{"compound": "ordered Mg0.875Zn0.125O", "space_group": "#47", "method": "r²SCAN", "unit-cell edge length a [Å]": 2.975, "cell parameter along the b axis [Å]": 5.947, "cell parameter along the c axis [Å]": 8.409, "ρ_calc [g/cc]": 4.057, "average nearest-neighbour interatomic distance [Å]": 2.095}
{"compound": "Zr2FeHg", "space_group": "#123", "method": "HSE06", "remark": "doubtful: it relaxed to a cell whose proportions differ from the given one's by over 8%", "density of states within about 0.2 eV of the Fermi energy [states/eV per atom]": 0.456, "spin polarisation in the vicinity of the Fermi level [%]": -1.15, "maximum local spin moment [μB]": 2.763}
{"compound": "Nb3Rh2Pt", "space_group": "P4/mmm", "method": "PBEsol", "remark": "doubtful", "Drude plasma frequency for light polarized along c [eV]": 6.095}
{"compound": "HfNi6Sn", "space_group": "#187", "method": "MACE-MPA-0 (machine-learned potential)", "bulk elastic modulus [GPa]": 174}